Calculated properties

With RPBE, we obtain for Co at the coincidence interface of Rh(111) with Ta-terminated WC-type TaN(0001) (one solute atom per 1.00 nm², matched at 16:13 surface cells, rotated by 13.9°, TaN strained by 1.5% and 1.5%) (remark: not checked against measurements; an idealized interface, with no sites tried inside the TaN) a segregation energy at the most stable site, relative to a substitutional site in bulk Rh (negative = favorable segregation) of -0.04 eV.
With PBEsol ΔSCF on r2SCAN+rVV10 geometries, we obtain for an N atom (bonded to H, N and C, and to Mo of the surface) of intact adsorbed 1,2,4-triazole on bare Mo(110) surface (coverage 0.89 × 10¹⁴ cm⁻²) (remark: its lab check passed, but had no case like this) a BE(N 1s) relative to the Fermi edge with single-line experimental calibration of 400.58 eV.
With r2SCAN+rVV10, we obtain for single Cu atom on free-standing monolayer 1H-MoTe<sub>2</sub> with one Te of the top layer substituted by O (activated state for permeation through the membrane) an E<sub>def</sub> of the sheet of 1.93 eV.
Calculations on an unsupported 8-cation-layer (011) slab cleaved from ferroelectric o-Hf<sub>0.5</sub>Zr<sub>0.5</sub>O<sub>2</sub> (Pca21) (1 O removed per 37 Å² on each side and 2 Cl added for each one removed, polar axis along [001], Hf and Zr on alternating planes, faces identified by the as-cut polarization) with r2SCAN+rVV10 (remark: not checked against measurements; the film left that phase as it relaxed, and what it became depends on the search) yield a mean bond length in cation plane 7 from the P+ surface of 2.161 angstrom and a mean bond length in cation plane 8 from the P+ surface of 2.165 angstrom.
With r2SCAN+rVV10//rev-vdW-DF2, we obtain for the dissociation of adsorbed SiHN(CH<sub>3</sub>)<sub>2</sub> into adsorbed N(CH<sub>3</sub>)<sub>2</sub> and SiH on Si-terminated ZrSi<sub>2</sub>(021) (lattice parameters c < a < b) (remark: not checked against measurements) a reaction energy for separately adsorbed reactants and products of -0.89 eV.
Calculations on the first intermediate in the aqueous cleavage of the Si-N bond of Si(OH)2-NH in the ring Si(OH)2NH(SiH2NH)3 (a cluster model of silicon nitride) by F⁻ (3 further explicit waters, etchant at 1 mol/L, associative path; at this point: adduct) with ωB97M-V/SMD//B3LYP-D4 yield a bond order (Wiberg) of the Si–N linkage to the departing fragment of 0.73, an IAO charge on the central Si atom of 1.80 e, a net atomic charge of the leaving N from IAO population analysis of -1.19 e and a WBI of the newly formed Si–F bond of 0.37.
Calculations on scandium at an interstitial site in Si (most stable geometry for each charge state) with r²SCAN (remark: the spin is unsure) yield a (+1/0) defect level above the top of the valence band of 0.60 eV, a pressure dependence of the (+1/0) level above E<sub>V</sub>, d(E<sub>T</sub> − E<sub>V</sub>)/dP of -17 meV/GPa and a d(E<sub>C</sub> − E<sub>T</sub>)/dp, +1/0 level of -1 meV/GPa. When Si (Fd-3m) is measured, the defect level below the conduction band is 0.21 eV (for Sc, donor, interstitial, DLTS).
Calculations on a Ti vacancy in a stack of orthorhombic Hf0.5Zr0.5O2 between TiN(111) electrodes with 5.6 more O per nm² (6-fold N-coordinated site in the electrode, 2.3 Å from interface 1, 6.3×10¹³ cm⁻²) with r²SCAN (remark: one site in one model; the oxide holds a little charge at the Fermi level; only its sign was checked against measurements) yield a ΔΦ<sub>e</sub>, positive for increasing effective work function of 0.02 eV.
Calculations on Ru (P6<sub>3</sub>/mmc) (equitriaxial tensile stress state) with r²SCAN (remark: past the first instability in r2SCAN) yield a lowest acoustic tensor eigenvalue ρv² at 10% average linear strain of 65.4 GPa.
With HSE06 on r2SCAN+rVV10 geometries, we obtain for a free-standing (100) film of 6 cation layers cut from monoclinic (P21/c) HfO2 (at -1.5% biaxial strain, bare) (remark: not checked against measurements; the k-mesh can miss a band edge) an electron affinity (EA) based on the bulk conduction band edge, averaged over the top and bottom surfaces of 2.85 eV.
Calculations on the aqueous conversion of [VOF2(H2O)3]⁺ (distorted octahedral, singlet) to [VOF2(H2O)2]⁺ (square pyramidal, singlet) (balanced by liquid water) with ωB97M-V/SMD//B3LYP-D4 with no outer waters (remark: not checked against measurements) yield a standard Gibbs energy change at 25 °C of 11.0 kJ mol⁻¹.
Calculations on an In atom (bonded to 4 O; 2.48 Å from the defect) at an O vacancy holding two H (charge +2; as one H on metal and a hydroxyl; the missing O was bonded to 3 In and 1 Ga; nearest metals In at 2.1 Å, Ga at 2.1 Å, In at 2.4 Å, In at 2.6 Å and In at 3.3 Å) in amorphous In-Ga oxide (In:Ga = 2:1) with r²SCAN (remark: not checked against measurements; a learned potential made the glass; without the cell's charged background, about 0.2 eV higher per unit of positive charge; with the core hole its sign may differ) yield an initial-state In 1s core-level binding energy shift relative to the In average in the defect-free film of 0.39 eV and an initial-state indium 1s core-electron binding energy minus that of the same atom without the defect of 0.30 eV.
Calculations on an aluminum-for-strontium substitution in cubic SrTiO<sub>3</sub> (Pm-3m) with HSE06 yield a d<sub>NN</sub>(Al–O) at q = +1 of 1.83 angstrom and an Al off-site displacement, q = +1 of 1.17 angstrom.
With RPBE + transition-state theory with r2SCAN vibrations, we obtain for Al-Ir divacancy in Al3Ir (P63/mmc) (remark: the same calculation in r2SCAN missed its lab check on diffusion in compounds; a lower path may exist; may not be converged with the cell's size; the crystal distorts easily, so it may depend on the cell) a log10 D<sub>d</sub> ∥ c (defect diffusivity in cm²/s, T = 300 °C) of -25.9.
With harmonic transition-state theory on optB88-vdW//rev-vdW-DF2, we obtain for the dissociation of BHN(C(CH<sub>3</sub>)(NCH(CH<sub>3</sub>)<sub>2</sub>))(CH(CH<sub>3</sub>)<sub>2</sub>)* into BN(C(CH<sub>3</sub>)(NCH(CH<sub>3</sub>)<sub>2</sub>))(CH(CH<sub>3</sub>)<sub>2</sub>)* and H* on the Cu(111) surface (remark: the same calculation in rev-vdW-DF2 missed its lab check on barriers) a 200 °C forward rate constant, log10(k/s⁻¹) of 10.2, a 300 °C forward rate constant, log10(k/s⁻¹) of 10.8, a 400 °C forward rate constant, log10(k/s⁻¹) of 11.2 and a log10(k<sub>rev</sub>/s⁻¹) at 300 °C, per site at unit coverages of 9.8.
With HSE06, we obtain for an oxygen vacancy in alpha-quartz SiO<sub>2</sub> (M<sub>tot</sub> = 0 μ_B at q = 0, M<sub>tot</sub> = 1 μ_B at q = -1) (remark: the same atoms are lower as another defect; from an extrapolated curve; such values missed their lab check) a Franck–Condon energy E<sub>FC</sub> in final charge state -1, from the ground-state geometry of initial charge state 0 of 1.91 eV and a Huang–Rhys S of the final charge state -1 after a vertical transition at the geometry of charge state 0 of 58.